Relaxed structures from a DFT study of an Al vacancy near the interface of Al2O3 on Al0.25Ga0.75N(0001)

They can include metastable forms and reference structures, such as a clean host or a free molecule. Learned potentials proposed many of the starting structures, and made any amorphous part.

A periodic cell (Al70Ga56H4N75O79, charge +3), relaxed in HSE06:
284
Lattice="11.4785 0 0 -0.4415 11.47 0 -0.3357 -0.4538 23.5157" pbc="T T T"
N 3.528 0.876 0.019
N 5.594 3.177 0.012
N 10.967 4.78 0.111
N 7.857 5.486 0.067
N 0.797 10.073 0.068
N 8.744 2.389 0.15
N 2.537 3.925 0.188
N 4.722 6.264 0.203
N 6.936 8.572 0.177
N 3.959 9.305 0.213
N 6.568 0.133 0.255
N 0.405 1.669 0.278
N 1.743 7.044 0.287
N 10.054 7.83 0.318
Ga 2.59 10.59 0.335
N 9.129 10.907 0.316
Al 5.246 1.452 0.73
Ga 10.482 3.004 0.736
Ga 7.359 3.71 0.666
Ga 2.247 2.101 0.775
Ga 4.342 4.434 0.754
Ga 1.228 5.209 0.811
Ga 9.581 5.98 0.781
Ga 6.552 6.745 0.755
Al 3.498 7.54 0.8
Ga 0.362 8.313 0.812
Al 5.693 9.835 0.799
Ga 10.945 11.332 0.782
Al 8.288 0.712 0.855
Ga 8.678 9.079 0.864
N 5.352 1.44 2.567
N 8.266 0.675 2.746
N 10.518 2.976 2.704
N 7.415 3.758 2.676
N 4.306 4.463 2.729
N 9.626 6.003 2.75
N 6.523 6.799 2.726
N 3.4 7.55 2.71
N 5.687 9.891 2.708
N 10.929 11.371 2.743
N 1.255 5.269 2.777
N 0.409 8.295 2.772
N 8.748 9.081 2.796
N 2.206 2.015 2.945
Al 6.486 0.23 3.282
Ga 8.703 2.486 3.33
Ga 5.648 3.144 3.259
Ga 7.839 5.502 3.342
Ga 4.785 6.223 3.341
Ga 0.228 1.682 3.422
Ga 2.583 3.994 3.42
Ga 10.948 4.746 3.393
Al 1.686 7.024 3.381
Ga 10.037 7.761 3.376
Ga 7.002 8.556 3.386
Ga 4.142 9.124 3.42
Ga 9.1 10.883 3.384
Ga 0.457 10.011 3.511
N 2.762 0.932 3.606
N 2.933 0.939 4.868
N 6.516 0.188 5.21
N 3.82 9.425 5.244
N 0.222 1.743 5.341
N 8.747 2.497 5.301
N 5.63 3.265 5.25
N 2.527 4.044 5.338
N 10.909 4.728 5.349
N 7.801 5.58 5.299
N 4.779 6.344 5.295
N 1.648 7.064 5.269
N 10.02 7.851 5.322
N 6.971 8.588 5.336
N 0.764 10.118 5.346
N 9.161 10.842 5.335
Ga 8.311 0.698 5.93
Ga 7.422 3.791 5.917
Ga 4.314 4.542 5.921
Ga 9.584 6.044 5.939
Al 6.519 6.83 5.913
Ga 3.403 7.574 5.936
Al 8.72 9.094 5.943
Ga 5.646 9.899 5.93
Al 2.489 10.602 5.853
Ga 11.335 -0.053 6.02
Ga 5.46 1.548 5.961
Ga 1.956 2.335 5.971
Al 10.439 3.002 5.976
Ga 1.185 5.301 5.984
Ga 0.312 8.297 5.981
N 2.555 10.656 7.733
N 5.142 1.473 7.817
N 4.258 4.528 7.84
N 6.519 6.831 7.791
N 8.74 9.119 7.826
N 5.57 9.899 7.846
N -0.076 -0.029 7.937
N 8.268 0.726 7.876
N 2.036 2.256 7.9
N 10.475 2.932 7.869
N 7.421 3.724 7.861
N 1.233 5.256 7.936
N 9.604 6.037 7.868
N 3.416 7.656 7.858
N 0.336 8.337 7.897
Ga 4.751 6.333 8.435
Ga 6.495 0.202 8.522
Ga 3.37 0.951 8.498
Al 8.728 2.472 8.481
Ga 5.616 3.285 8.466
Al 2.559 4.007 8.499
Ga 10.886 4.746 8.535
Ga 7.827 5.55 8.486
Ga 1.667 7.077 8.54
Ga 10.038 7.814 8.535
Ga 6.951 8.633 8.454
Al 3.84 9.412 8.458
Ga 0.795 10.119 8.544
Ga 9.171 10.899 8.532
Al 0.301 1.717 8.571
N 4.757 6.302 10.339
N 3.837 9.442 10.342
N 3.356 0.915 10.447
N 8.762 2.487 10.352
N 5.593 3.29 10.378
N 2.641 3.999 10.392
N 7.799 5.558 10.421
N 6.924 8.722 10.373
N 6.443 0.229 10.454
N 0.294 1.704 10.498
N 10.864 4.72 10.487
N 1.686 7.051 10.489
N 10.05 7.783 10.463
N 0.845 10.067 10.488
N 9.2 10.904 10.461
Ga 7.397 3.739 10.94
Ga 1.224 5.221 10.912
Ga 5.109 1.534 11.038
Al 4.372 4.584 11.005
Ga 6.493 6.886 10.977
Ga 3.486 7.625 10.986
Ga 8.732 9.126 11.027
Al 5.578 9.928 10.993
Ga 8.265 0.709 11.079
Ga 2.074 2.252 11.084
Al 10.445 2.953 11.063
Al 2.544 10.625 11.107
Ga -0.068 -0.167 11.199
Ga 9.528 6.031 11.194
Ga 0.33 8.277 11.165
H 8.269 0.708 12.614
O 1.157 5.002 12.73
O 6.606 7.375 12.728
O 5.317 9.928 12.723
O 4.731 2.031 12.84
O 7.331 3.376 12.757
O 4.737 4.776 12.759
O 3.88 7.497 12.775
O 9.072 8.965 12.834
O 10.399 2.991 12.876
O 2.586 10.807 12.888
O 1.876 2.439 12.991
O 8.999 6.118 13.012
O 0.237 7.88 13.048
O -0.236 10.726 12.984
Al 5.69 3.388 13.643
Al 8.162 7.655 13.576
Al 0.504 3.577 13.682
Al 5.327 8.317 13.701
Al 8.749 2.857 13.77
Al 3.998 6.059 13.806
Al 0.842 6.383 13.8
Al 4.152 10.762 13.838
Al 3.322 2.164 13.991
Al 10.582 9.196 13.959
Al 1.144 11.152 14.191
O 8.708 1.279 14.622
O -0.357 5.362 14.61
O 2.416 6.178 14.661
O 5.564 0.408 14.815
O 4.164 3.524 14.847
Al 9.338 5.707 14.799
O 6.974 8.573 14.765
O 5.111 6.801 14.917
O 4.238 9.322 14.856
O 3.125 0.667 14.977
O 9.6 7.599 14.992
O 0.456 0.798 15.069
O 6.715 2.912 15.085
O 9.039 3.961 15.065
O 0.761 9.642 15.119
O 9.495 10.194 15.123
Al 10.18 0.447 15.267
Al 7.065 1.083 15.44
O 0.85 3.353 15.409
O 7.532 5.857 15.538
Al 8.021 9.549 15.848
Al 6.521 7.243 16.011
Al 7.516 4.141 16.191
Al -0.112 4.738 16.341
Al 4.54 0.746 16.351
Al 2.366 6.335 16.434
O 7.293 11.019 16.413
Al 4.039 9.019 16.536
Al 0.558 1.929 16.559
Al 4.367 3.852 16.589
O 10.327 1.276 16.793
O 9.756 5.691 16.838
O 2.53 8.089 16.755
Al 1.003 9.1 16.767
O 0.754 6.127 16.901
Al 9.65 7.469 16.902
O 6.163 1.332 17.041
O 7.999 8.181 16.992
O 3.826 2.254 17.123
O 5.941 4.412 17.236
O 5.311 7.945 17.232
O 3.285 5.103 17.305
O 10.824 8.761 17.298
O 3.962 10.645 17.3
O -0.198 3.409 17.567
O 8.502 3.696 17.677
Al 7.179 0.288 17.934
O 1.528 1.326 18.006
Al 9.622 2.377 17.96
O 1.59 9.796 18.365
Al 9.091 5.233 18.562
O 8.501 1.097 18.665
Al 3.258 2.228 18.789
O 9.745 7.113 18.884
Al 5.075 7.56 18.941
Al 5.898 4.526 19.049
Al 10.278 9.183 18.959
Al 1.522 -0.096 19.085
O 5.915 10.692 19.082
O 2.112 3.578 19.23
Al 2.932 5.2 19.247
O 8.7 10.006 19.239
Al 4.103 10.563 19.183
O -0.619 10.896 19.198
Al 0.291 3.339 19.34
O 4.65 5.904 19.338
O 3.762 8.716 19.347
O 1.7 6.552 19.379
O 3.41 0.52 19.48
O 10.57 2.045 19.49
O 4.787 3.18 19.535
O 10.649 4.822 19.538
Al 1.951 8.353 19.51
Al 9.86 0.378 19.563
O 7.535 5.108 19.577
Al -0.165 6.555 19.689
Al 7.116 9.585 19.709
O 6.498 7.993 19.81
O 0.13 8.426 19.953
O 1.596 -0.356 21.028
O 6.725 1.978 21.224
O 0.558 3.488 21.244
O 3.037 5.007 21.213
O 4.005 10.532 21.192
O 9.309 0.515 21.298
Al 3.212 0.385 21.45
Al 5.241 2.841 21.405
O 5.811 4.656 21.424
O 2.043 8.59 21.357
O 3.416 2.187 21.451
O 8.943 3.752 21.483
Al 7.602 5.023 21.489
O 10.853 6.283 21.47
Al 0.443 9.498 21.541
O 7.241 9.648 21.49
O 8.038 6.818 21.604
O 4.851 7.516 21.616
O 10.038 9.181 21.639
Al 10.603 4.452 21.675
Al 6.649 7.961 21.73
Al 8.344 2.023 21.754
Al 2.243 3.516 21.773
Al 4.483 5.772 21.832
Al 3.713 8.879 21.77
Al 9.643 7.436 21.995
Al 8.747 10.379 21.999
H 6.272 -0.349 22.748
H 0.11 1.222 22.772
H 1.363 6.593 22.782

A periodic cell (Al70Ga56H4N75O79, charge +2, net moment 1 μB), relaxed in HSE06:
284
Lattice="11.4785 0 0 -0.4415 11.47 0 -0.3357 -0.4538 23.5157" pbc="T T T"
N 2.531 4.051 0.039
N 10.948 4.818 0.106
N 7.846 5.53 0.066
N 0.84 10.142 0.124
N 0.361 1.698 0.166
Ga 2.218 2.212 0.165
N 8.734 2.422 0.15
N 4.701 6.338 0.214
N 6.919 8.621 0.191
N 6.559 0.166 0.257
N 1.738 7.115 0.288
N 10.051 7.871 0.329
N 3.916 9.401 0.316
N 9.127 10.944 0.325
Al 5.243 1.5 0.722
Ga 10.474 3.04 0.727
Ga 7.353 3.752 0.669
Ga 4.33 4.496 0.707
Ga 1.214 5.287 0.749
Ga 9.57 6.027 0.796
Ga 6.543 6.793 0.769
Ga 0.357 8.384 0.85
Ga 2.578 10.734 0.834
Ga 10.951 11.345 0.804
Al 8.279 0.736 0.866
Al 3.483 7.625 0.864
Ga 8.665 9.113 0.885
Al 5.671 9.873 0.863
N 5.396 1.469 2.545
N 10.557 2.975 2.693
N 7.42 3.778 2.668
N 4.32 4.518 2.68
N 1.233 5.332 2.73
N 6.528 6.818 2.727
N 5.661 9.91 2.749
N 8.287 0.678 2.75
N 9.627 6.019 2.757
N 3.386 7.631 2.756
N 0.385 8.334 2.796
N 8.718 9.078 2.806
N 10.934 11.35 2.752
N 2.526 10.861 2.986
Al 6.5 0.226 3.289
Ga 8.681 2.485 3.332
Ga 5.643 3.162 3.262
Ga 4.777 6.342 3.339
Ga 2.642 4.319 3.447
Ga 10.942 4.759 3.391
Ga 7.837 5.521 3.352
Al 1.671 7.105 3.382
Ga 10.053 7.802 3.386
Ga 6.944 8.592 3.404
Ga 3.906 9.43 3.416
Ga 9.113 10.854 3.4
Ga 0.067 1.584 3.488
Ga 0.742 10.102 3.466
N 2.887 0.662 3.656
N 3.25 0.718 5.045
N 6.508 0.145 5.204
N 5.611 3.187 5.232
N 0.256 1.686 5.346
N 8.762 2.461 5.291
N 2.523 3.93 5.274
N 10.909 4.684 5.337
N 7.789 5.524 5.303
N 4.775 6.279 5.292
N 1.647 6.998 5.272
N 10.008 7.809 5.332
N 3.834 9.336 5.336
N 9.148 10.814 5.347
N 6.971 8.541 5.35
N 0.763 10.067 5.382
Ga 5.161 1.388 5.778
Ga 8.259 0.664 5.919
Ga 2.056 2.139 5.905
Ga 7.385 3.712 5.902
Ga 4.335 4.474 5.899
Ga 9.571 6.004 5.931
Al 6.515 6.786 5.909
Ga 3.418 7.533 5.932
Al 8.71 9.057 5.943
Ga 5.629 9.848 5.925
Al 2.499 10.502 5.947
Al 10.453 2.958 5.976
Ga 1.181 5.234 5.98
Ga 0.305 8.267 5.969
Ga 10.901 11.326 6.023
N 5.101 1.41 7.748
N 7.409 3.671 7.849
N 4.245 4.47 7.815
N 6.511 6.783 7.79
N 8.734 9.076 7.83
N 2.537 10.577 7.817
N -0.086 -0.078 7.945
N 8.256 0.686 7.869
N 2.039 2.193 7.863
N 10.473 2.885 7.862
N 1.23 5.195 7.924
N 9.595 5.986 7.863
N 3.411 7.59 7.87
N 0.326 8.279 7.9
N 5.567 9.851 7.857
Ga 5.597 3.192 8.41
Ga 4.743 6.273 8.422
Ga 6.942 8.593 8.445
Ga 6.462 0.176 8.471
Ga 3.371 0.892 8.498
Al 0.305 1.667 8.548
Al 8.718 2.425 8.465
Al 2.553 3.939 8.472
Ga 10.879 4.699 8.524
Ga 7.814 5.496 8.469
Ga 1.663 7.025 8.527
Ga 10.03 7.766 8.524
Al 3.84 9.35 8.471
Ga 9.156 10.863 8.52
Ga 0.782 10.061 8.56
N 8.757 2.448 10.34
N 5.582 3.242 10.343
N 4.753 6.256 10.332
N 6.428 0.195 10.427
N 2.633 3.953 10.373
N 7.791 5.515 10.412
N 6.921 8.679 10.37
N 3.832 9.395 10.358
N 3.345 0.875 10.456
N 0.288 1.668 10.486
N 10.859 4.681 10.478
N 1.678 7.006 10.484
N 10.041 7.74 10.459
N 0.831 10.024 10.509
N 9.19 10.87 10.455
Ga 7.382 3.694 10.909
Ga 1.22 5.177 10.896
Ga 5.1 1.496 11.021
Al 10.438 2.914 11.046
Al 4.368 4.536 10.978
Ga 6.488 6.846 10.966
Ga 3.482 7.578 10.974
Ga 8.728 9.091 11.011
Al 5.575 9.894 10.973
Ga 8.246 0.67 11.058
Ga 2.066 2.211 11.072
Al 2.537 10.585 11.112
Ga -0.079 -0.199 11.192
Ga 9.517 5.992 11.18
Ga 0.321 8.233 11.155
H 8.238 0.678 12.596
O 7.324 3.357 12.738
O 4.732 4.748 12.738
O 1.153 4.981 12.721
O 6.603 7.342 12.722
O 5.329 9.904 12.711
O 4.723 2.019 12.83
O 3.883 7.471 12.767
O 9.073 8.955 12.824
O 10.393 2.971 12.867
O 2.591 10.797 12.901
O 1.864 2.418 12.984
O 8.998 6.105 13.007
O 0.236 7.868 13.048
O -0.244 10.733 12.993
Al 5.686 3.374 13.62
Al 8.161 7.644 13.559
Al 0.498 3.56 13.669
Al 5.326 8.292 13.686
Al 8.744 2.855 13.754
Al 4.001 6.032 13.791
Al 0.839 6.367 13.785
Al 4.171 10.736 13.819
Al 3.316 2.16 13.978
Al 10.58 9.193 13.951
Al 1.141 11.156 14.191
O 8.701 1.279 14.613
O -0.366 5.353 14.594
O 2.417 6.161 14.643
O 6.972 8.562 14.747
O 5.55 0.406 14.799
O 4.153 3.522 14.841
Al 9.334 5.707 14.795
O 4.25 9.308 14.85
O 5.108 6.776 14.911
O 3.105 0.692 14.995
O 9.601 7.602 14.985
O 0.454 0.797 15.085
O 6.702 2.914 15.072
O 9.027 3.958 15.055
O 0.755 9.645 15.114
O 9.489 10.199 15.117
Al 10.176 0.452 15.263
Al 7.053 1.083 15.419
O 0.844 3.355 15.401
O 7.53 5.858 15.535
Al 8.014 9.547 15.829
Al 6.518 7.244 15.999
Al 7.504 4.143 16.177
Al 4.522 0.761 16.337
Al -0.113 4.753 16.326
Al 2.363 6.354 16.408
O 7.279 11.017 16.394
Al 4.038 9.033 16.535
Al 0.556 1.945 16.56
Al 4.355 3.861 16.58
O 2.526 8.104 16.725
O 10.319 1.306 16.781
O 9.756 5.7 16.825
Al 1.001 9.108 16.761
O 0.748 6.153 16.861
Al 9.652 7.482 16.899
O 6.155 1.34 17.019
O 7.997 8.187 16.979
O 3.823 2.272 17.141
O 5.928 4.419 17.226
O 5.322 7.964 17.21
O 3.255 5.104 17.299
O 10.82 8.781 17.296
O 3.958 10.665 17.283
O -0.186 3.434 17.564
O 8.49 3.718 17.671
Al 7.166 0.291 17.911
Al 9.599 2.393 17.949
O 1.526 1.381 18.04
O 1.572 9.824 18.354
O 8.486 1.103 18.643
Al 9.082 5.262 18.553
Al 3.263 2.246 18.81
O 9.735 7.13 18.866
Al 5.075 7.607 18.925
Al 5.89 4.566 19.039
Al 10.297 9.227 18.959
Al 1.519 -0.072 19.089
O 5.914 10.704 19.07
Al 2.938 5.271 19.214
O 8.706 10.025 19.248
Al 4.102 10.561 19.174
O -0.627 10.947 19.171
Al 0.258 3.369 19.335
O 2.118 3.614 19.328
O 4.659 5.948 19.286
O 1.679 6.591 19.346
O 3.74 8.74 19.254
O 3.425 0.531 19.476
O 10.535 2.079 19.481
O 10.636 4.856 19.526
Al 1.947 8.389 19.525
Al 9.844 0.402 19.559
O 4.779 3.221 19.553
O 7.526 5.144 19.572
Al -0.182 6.599 19.688
Al 7.119 9.613 19.72
O 6.481 8.031 19.825
O 0.123 8.458 19.964
O 1.596 -0.322 21.02
O 6.716 2.028 21.215
O 0.511 3.52 21.229
O 3.045 5.135 21.16
O 4.011 10.529 21.18
O 9.308 0.553 21.299
Al 3.234 0.37 21.441
O 3.369 2.211 21.431
Al 5.241 2.897 21.42
O 5.787 4.73 21.43
O 2.048 8.61 21.362
O 8.918 3.795 21.481
Al 7.584 5.082 21.496
O 10.826 6.315 21.463
O 7.25 9.694 21.494
Al 2.24 3.628 21.56
O 8.024 6.876 21.611
O 4.813 7.612 21.64
Al 0.488 9.543 21.635
Al 10.571 4.496 21.674
O 10.062 9.229 21.67
Al 8.331 2.062 21.758
Al 6.623 8.023 21.755
Al 4.471 5.867 21.854
Al 3.658 8.961 21.937
Al 9.637 7.486 22.012
Al 8.757 10.414 22.014
H -0.136 1.171 22.671
H 6.272 -0.353 22.753
H 1.386 6.701 22.784
N 3.198 0.453 23.499
N 5.246 2.776 23.502

A periodic cell (Al70Ga56H4N75O79, charge +2, net moment 1 μB), relaxed in HSE06:
284
Lattice="11.4785 0 0 -0.4415 11.47 0 -0.3357 -0.4538 23.5157" pbc="T T T"
N 2.521 4.033 0.045
N 8.715 2.409 0.141
N 10.937 4.809 0.095
N 7.835 5.508 0.062
N 0.785 10.108 0.052
N 6.547 0.154 0.25
N 0.336 1.692 0.16
N 4.704 6.299 0.2
N 6.922 8.599 0.18
N 3.944 9.342 0.214
Ga 2.182 2.207 0.318
N 1.728 7.097 0.272
N 10.041 7.858 0.317
N 9.119 10.934 0.318
Ga 2.57 10.623 0.403
Al 5.226 1.48 0.702
Ga 10.447 3.038 0.731
Ga 7.335 3.733 0.675
Ga 4.318 4.464 0.727
Ga 1.199 5.266 0.767
Ga 9.556 6.011 0.789
Ga 6.537 6.77 0.768
Al 3.482 7.577 0.819
Ga 0.344 8.354 0.828
Al 5.675 9.855 0.824
Ga 10.939 11.356 0.79
Al 8.27 0.73 0.863
Ga 8.664 9.104 0.88
N 5.33 1.428 2.551
N 8.252 0.683 2.744
N 10.49 2.995 2.687
N 7.375 3.753 2.672
N 4.267 4.463 2.693
N 1.211 5.336 2.73
N 9.598 6.022 2.748
N 6.505 6.805 2.727
N 3.386 7.572 2.717
N 5.66 9.896 2.721
N 10.964 11.412 2.74
N 0.387 8.332 2.779
N 8.732 9.103 2.802
N 2.624 10.911 2.813
N 3.179 0.54 3.105
Al 6.485 0.219 3.325
Ga 8.677 2.49 3.348
Ga 5.603 3.139 3.301
Ga 4.758 6.246 3.346
Ga 0.222 1.724 3.431
Ga 2.531 4.103 3.396
Ga 10.924 4.766 3.386
Ga 7.814 5.501 3.356
Al 1.669 7.068 3.386
Ga 10.03 7.786 3.389
Ga 6.974 8.572 3.404
Ga 4.059 9.196 3.448
Ga 9.109 10.904 3.405
Ga 0.536 10.055 3.528
N 6.511 0.178 5.225
N 0.286 1.727 5.332
N 8.766 2.481 5.299
N 5.623 3.208 5.258
N 2.519 3.972 5.294
N 10.909 4.712 5.333
N 7.793 5.547 5.303
N 4.773 6.308 5.292
N 1.648 7.033 5.271
N 10.023 7.839 5.328
N 6.974 8.566 5.345
N 3.823 9.379 5.304
N 9.167 10.842 5.342
N 3.366 0.867 5.421
N 0.801 10.117 5.374
Ga 8.261 0.69 5.932
Ga 5.127 1.416 5.88
Ga 7.384 3.73 5.915
Ga 4.319 4.488 5.9
Ga 9.578 6.024 5.934
Al 6.515 6.805 5.912
Ga 3.41 7.557 5.947
Al 8.722 9.087 5.944
Ga 5.639 9.892 5.94
Ga 11.36 -0.07 6.019
Ga 2.103 2.165 5.963
Al 10.471 2.975 5.969
Ga 1.194 5.25 5.975
Ga 0.327 8.296 5.984
Al 2.539 10.636 5.98
N 4.254 4.492 7.827
N 6.519 6.806 7.791
N 8.742 9.1 7.828
N -0.069 -0.05 7.943
N 8.275 0.705 7.881
N 5.159 1.445 7.854
N 2.032 2.237 7.94
N 10.482 2.908 7.862
N 7.423 3.701 7.861
N 1.237 5.228 7.928
N 9.604 6.012 7.863
N 3.421 7.614 7.875
N 0.333 8.308 7.905
N 5.572 9.874 7.867
N 2.546 10.574 7.862
Ga 5.616 3.227 8.445
Ga 4.751 6.289 8.427
Ga 6.95 8.614 8.448
Ga 6.487 0.2 8.512
Ga 3.387 0.92 8.495
Al 8.731 2.45 8.468
Al 2.559 3.968 8.495
Ga 10.891 4.72 8.521
Ga 7.825 5.519 8.472
Ga 1.668 7.048 8.533
Ga 10.038 7.79 8.524
Al 3.848 9.369 8.495
Ga 9.175 10.888 8.521
Al 0.317 1.698 8.567
Ga 0.795 10.087 8.573
N 8.766 2.472 10.345
N 4.761 6.278 10.338
N 5.596 3.273 10.376
N 2.644 3.985 10.399
N 7.802 5.537 10.414
N 6.932 8.696 10.374
N 3.848 9.409 10.38
N 6.454 0.206 10.467
N 3.358 0.892 10.472
N 0.291 1.684 10.506
N 10.867 4.701 10.481
N 1.685 7.028 10.493
N 10.051 7.761 10.46
N 0.837 10.043 10.522
N 9.204 10.887 10.457
Ga 7.395 3.718 10.922
Ga 1.225 5.198 10.906
Ga 5.112 1.515 11.024
Al 4.377 4.561 10.994
Ga 6.496 6.864 10.966
Ga 3.489 7.595 10.985
Ga 8.738 9.11 11.01
Al 5.591 9.908 10.991
Ga 8.269 0.692 11.069
Ga 2.079 2.228 11.066
Al 10.446 2.934 11.051
Al 2.547 10.606 11.115
Ga -0.071 -0.178 11.199
Ga 9.527 6.011 11.176
Ga 0.329 8.255 11.16
H 8.309 0.721 12.607
O 1.144 4.99 12.732
O 6.601 7.349 12.726
O 5.338 9.905 12.727
O 4.737 2.027 12.843
O 7.337 3.374 12.752
O 4.738 4.765 12.754
O 3.876 7.474 12.78
O 9.07 8.967 12.827
O 10.402 2.982 12.874
O 2.592 10.803 12.909
O 1.874 2.425 12.99
O 8.999 6.118 13.004
O -0.245 10.741 13.001
O 0.232 7.881 13.054
Al 5.693 3.387 13.622
Al 8.158 7.655 13.557
Al 0.514 3.551 13.665
Al 5.322 8.292 13.689
Al 8.756 2.856 13.754
Al 3.993 6.036 13.806
Al 0.832 6.377 13.789
Al 4.172 10.736 13.82
Al 10.578 9.206 13.944
Al 3.327 2.164 13.978
Al 1.145 11.164 14.192
O 8.699 1.288 14.63
O -0.372 5.385 14.617
O 2.406 6.171 14.657
O 5.548 0.4 14.807
O 4.149 3.535 14.842
Al 9.327 5.712 14.784
O 6.967 8.565 14.754
O 4.237 9.306 14.849
O 5.102 6.781 14.922
O 3.102 0.7 15.001
O 9.584 7.606 14.989
O 0.449 0.805 15.079
O 6.695 2.915 15.082
O 9.03 3.963 15.057
O 0.761 9.655 15.121
O 9.488 10.198 15.122
Al 10.174 0.451 15.264
Al 7.048 1.088 15.424
O 0.83 3.363 15.403
O 7.528 5.859 15.536
Al 8.01 9.549 15.831
Al 6.514 7.244 16
Al 7.505 4.143 16.175
Al 4.515 0.756 16.335
Al -0.128 4.751 16.329
Al 2.35 6.342 16.423
O 7.277 11.018 16.397
Al 4.03 9.022 16.527
Al 0.548 1.944 16.553
Al 4.357 3.86 16.577
O 2.52 8.093 16.749
O 10.319 1.287 16.791
O 9.744 5.702 16.843
Al 0.997 9.11 16.76
O 0.745 6.13 16.905
Al 9.641 7.481 16.887
O 6.145 1.334 17.026
O 7.99 8.191 16.986
O 3.817 2.27 17.131
O 5.929 4.421 17.223
O 5.313 7.962 17.218
O 3.261 5.102 17.303
O 10.819 8.77 17.292
O 3.95 10.652 17.283
O -0.205 3.425 17.563
O 8.485 3.708 17.671
Al 7.164 0.29 17.913
Al 9.599 2.386 17.949
O 1.516 1.367 18.026
O 1.579 9.818 18.354
O 8.48 1.104 18.649
Al 9.073 5.251 18.551
Al 3.256 2.247 18.796
O 9.732 7.144 18.881
Al 5.079 7.588 18.927
Al 5.89 4.552 19.03
Al 10.264 9.194 18.951
Al 1.503 -0.079 19.074
O 5.905 10.701 19.068
Al 2.934 5.25 19.215
O 8.688 10.025 19.232
Al 4.096 10.565 19.16
O -0.636 10.916 19.177
Al 0.257 3.358 19.33
O 2.108 3.604 19.297
O 4.657 5.931 19.294
O 3.751 8.729 19.305
O 1.683 6.581 19.357
O 3.416 0.532 19.463
O 10.541 2.062 19.481
O 4.779 3.209 19.533
O 10.627 4.847 19.524
Al 1.944 8.377 19.502
Al 9.839 0.389 19.55
O 7.522 5.132 19.57
Al -0.181 6.582 19.678
Al 7.107 9.606 19.71
O 6.493 8.016 19.81
O 0.122 8.452 19.95
O 1.588 -0.332 21.002
O 6.705 1.995 21.209
O 0.513 3.512 21.22
O 3.04 5.102 21.159
O 4.006 10.538 21.167
O 9.297 0.536 21.291
O 2.04 8.614 21.344
Al 3.221 0.391 21.402
O 3.384 2.214 21.41
Al 5.232 2.872 21.4
O 5.791 4.689 21.421
O 8.915 3.773 21.472
Al 7.582 5.051 21.492
O 10.833 6.306 21.457
Al 0.44 9.521 21.546
O 7.231 9.677 21.489
Al 2.233 3.602 21.599
O 8.024 6.844 21.604
O 4.841 7.554 21.607
O 10.026 9.206 21.632
Al 10.57 4.482 21.667
Al 6.637 7.992 21.739
Al 8.32 2.043 21.75
Al 4.477 5.818 21.841
Al 3.698 8.91 21.802
Al 9.63 7.463 21.997
Al 8.738 10.402 22.005
H 6.263 -0.345 22.744
H -0.117 1.19 22.659
H 1.359 6.668 22.768
N 3.174 0.453 23.464
N 5.233 2.748 23.505
